First-principles data

According to GGA-PBEsol, silver atom replacing iridium at the Σ3 [1-10](112) symmetric tilt grain boundary in IrAl of CsCl type (one solute per 0.88 nm² of boundary area) (remark: not checked against measurements) has an E_seg,min (from a substitutional site in bulk IrAl, negative if bound) of -0.67 eV.

According to RPBE//rev-vdW-DF2, MoOCl4 on Al-precovered Mo(321) (5.4 Al/nm²) (1.11 nm² surface supercell) (remark: the same calculation in rev-vdW-DF2 missed its lab check on clean surfaces; an adsorbed state may be short-lived; it may split as it lands) has an adsorption energy E_ads (negative = bound) of -2.86 eV and an adsorption energy relative to that on the clean surface (positive = destabilized) of 1.79 eV.

According to PBEsol on rescaled r2SCAN geometries, a free-standing (111) slab, 0.71 nm thick, of metallic silver in Fm-3m, cubic (3 layers of atoms, upper face decorated with ordered oxygen adatoms at an areal density of 6.9 nm⁻²) has a max. site magnetic moment of 0.35 μB, a lowest site magnetic moment (largest moment taken as positive) of 0.00 μB and a sum of local magnetic moments per 7-atom cell of 0.52 μB.

At the r2SCAN+rVV10 level, the reaction Si-Si + HBr → Si-Br + H-Si of one molecule with one Si-Si bond in a-Si:H supercell of composition H12Si108 (hydrogen atomic fraction 10%) (at one 2.29 Å bond picked as typical, with the attacked Si bonded to 1 H and 3 Si, and the leaving Si to 4 Si at angles of 103°, 113° and 123° to the bond, with the molecule beside it, before it reacts) (remark: a learned potential made the glass) shows a distance between the attacked and leaving Si atoms of 2.31 Å, a separation between the Si under attack and the incoming molecule's Br of 2.97 Å, a distance between the Br of the molecule and the transferred H of 1.49 Å and an interatomic distance between the departing Si and the migrating H of 2.33 Å.

According to PBE0-D3(BJ)//ωB97X-D3(BJ), the gas-phase ion-pair formation e⁻ + W(CO)5(NMe3) → W(CO)5⁻ + NMe3⁺ + e⁻ (remark: not checked against measurements) has a thermochemical onset at 0 K of 6.83 eV.

According to HSE, interstitial H near the interface of HfO2 on In-terminated InP(001) (6.2 Å into the InP from interface 2, the lower cation-terminated (001) face of InP against HfO2, bonded to 1 P at charge +1, bonded to 1 In at charge -1) (remark: one site in one model; its depth differs with its charge; this method missed its lab check; includes rebonding) has a configuration coordinate displacement ΔQ for the +1/-1 transition of 12.7 amu^½ Å.

At the r²SCAN level, the As–B complex (As_Ga–B_Ga) in ZB gallium monoarsenide (charge +2, Cs symmetry, local vibrational mode: the highest of 3) shows a harmonic vibrational frequency of 517 cm-1, a harmonic frequency calculated in the 64-atom host supercell with one k-point of 529 cm-1 and a mode wavenumber in the harmonic approximation (defect B as B-10 rather than B-11) of 541 cm-1.

At the r²SCAN level, an O atom (bonded to 1 In and 2 Ga; 3.16 Å from the defect) at interstitial H (charge +1; as a hydroxyl; nearest metals Ga at 2.4 Å, Zn at 2.5 Å, Ga at 2.8 Å, Zn at 2.9 Å and Ga at 3.1 Å) in non-crystalline In–Ga–Zn oxide with [In]:[Ga]:[Zn] = 3:2:1 (remark: such values missed their lab check; a learned potential made the glass) shows a ¹⁷O quadrupolar coupling constant C_Q of 5.11 MHz and a quadrupolar asymmetry of 0.18.

According to harmonic transition-state theory on rev-vdW-DF2, the reaction Al(CH3CH(CH2)CH3)(Cp)* → Al(Cp)* + CH3CH(CH2)CH3* on Al/Cu-terminated θ-CuAl2(101) (remark: this method missed its lab check on barriers) has a log10 of the forward rate coefficient in s⁻¹ at 200 °C of 5.7, a log10 of the forward rate coefficient in s⁻¹ at 300 °C of 6.9, a log10 of the forward rate coefficient in s⁻¹ at 400 °C of 7.7 and a log10 of the site-normalized backward rate constant in s⁻¹ at unit coverages, 300 °C of 4.8.

According to PBEsol ΔSCF on HSE06 geometries, a Si atom (bonded to 4 O at 1.59 to 1.82 Å; 2.9 Å from the defect's centre; 6.1 Å into the amorphous SiO2 from the other interface) at an O vacancy (charge +2; 4.6 Å into the amorphous SiO2 from the interface) in a stack of (100)-oriented orthorhombic Hf0.5Zr0.5O2 on amorphous SiO2 (remark: atoms' shifts narrowly missed their lab check; one small model of the interface; the alloy is an ordered stand-in; atoms move off their sites; the frozen core made Si's shifts 12% too large in test molecules) has a final-state relaxation component of the silicon 2p photoemission shift from the average line inside the amorphous SiO2 before the defect is introduced of -0.05 eV.

According to r2SCAN + defect scattering theory, the C–vacancy complex (C_i–Va_Ti) in titanium disilicide in Cmcm, orthorhombic (in a hole beside the vacant site) (remark: not checked against measurements) has an isotropic average of the dilute-limit defect resistivity per at.% of 89.4 μΩ cm per at.%, an a-axis residual resistivity per atomic percent in the dilute limit of 69.9 μΩ cm per at.%, a b-axis residual resistivity per atomic percent in the dilute limit of 149 μΩ cm per at.% and a c-axis residual resistivity per atomic percent in the dilute limit of 48.9 μΩ cm per at.%.

According to r2SCAN molecular dynamics, the recoil ejection of SiCl from the surface of dimerized Si(100) (2×1) carrying 1.7 Cl atoms/nm² on former H sites of an adlayer of one H per dimer atom (single 10.16 eV recoil event, entire SiCl fragment knocked perpendicularly away from the surface, initially held by 3 Si–Si bonds with its Si atom 1.95 Å lower than the highest atom, lateral cell area 1.18 nm², 0 K) has a vertical displacement of SiCl at 115.71 fs of 3.53 Å and a vertical displacement of SiCl at 150.91 fs of 4.01 Å.

According to PBE0-D3(BJ)/SMD//B3LYP-D4, H3PO4-assisted hydrolysis of the Si–N bond in the silicon nitride cluster model SiF3-NHSi(OH)3 in aqueous solution (microsolvated by 3 extra waters, 1 mol/L etchant, associative route) (remark: this method missed its lab check) has a G_rel of the 3rd intermediate (adduct, T = 25 °C, zero at isolated reactants) of -30.6 kJ/mol, a Gibbs free energy change from the separated reactants to the fourth intermediate (an adduct) at 25 °C of -20.8 kJ/mol, a Gibbs free energy of the fifth intermediate (adduct) relative to the separated reactants at 25 °C of 20.3 kJ/mol, a ΔG‡ of the Si-O bond-breaking transition state TS6 with respect to the separated reactants at 25 °C of 25.6 kJ/mol, a free energy of the sixth intermediate, an adduct, with respect to the isolated reactants at 25 °C of -17.1 kJ/mol and a relative free energy of TS7 with respect to the isolated reactants (Si-N bond scission, at 25 °C) of -6.9 kJ/mol.

At the r2SCAN+rVV10 level, an unsupported 4-cation-layer slab model of the rutile (P42/mnm) TiO2 (110) surface (2×1 lateral cell, per face 1 × 3 O taken out and 1 × 2 N put in their place, per 38 Å² cell) (remark: not checked against measurements) shows an average bond length of nitrogen bonded to 3 cations within the film of 1.91 Å and a Bader charge of interior N coordinated by 3 cations, averaged of -1.34 e.

At the PBEsol on r2SCAN+rVV10 geometries level, a short-circuited capacitor of wurtzite Al0.67Sc0.33N (0001) between a Mo(110) bottom electrode and a W(110) top electrode (8 cation planes thick, ordered alloy with zigzag chains of the rarer cation, bcc Mo and bcc W strained to fit the film, abrupt single-domain model, polarized toward the top interface) (remark: the same calculation in HSE06 missed its lab check) shows an EC − EF at the interface that the polarisation points away from of 0.86 eV, an electron barrier Φe at the interface with positive bound polarization charge of 1.24 eV, a hole barrier height for polarization directed away from the interface of 2.01 eV and a hole barrier Φh at the interface with positive bound polarization charge of 1.63 eV.

According to ωB97X-D3(BJ), the ligand redistribution MoH2(O)Cl2(g) + BH3(g) → MoH3(O)Cl(g) + BH2Cl(g) has a bond length r(Mo–Cl) (reactant 1, reacting bond) of 2.27 Å, a Mayer bond order of the reacting Mo-Cl bond in the first reactant of 1.02, an atomic charge of Mo in the first reactant from Hirshfeld population analysis of 0.71 e, a length of the reacting B–H bond in the second reactant of 1.20 Å, a second-reactant Mayer bond order for the B–H bond that undergoes reaction of 0.98 and a Hirshfeld partial charge on the B atom of the second reactant of 0.18 e.